Calculated properties

We ran r2SCAN0 on LiAlCl4 (lithium tetrachloroaluminate) [P2_1/c, No. 14] and found that its width of the stable potential window against lithium is 2.65 V.

When Li2BaCl4 [I422] is calculated with PBE0 (remark: the crystal is unstable), the width of the stable potential window against lithium is 3.75 V.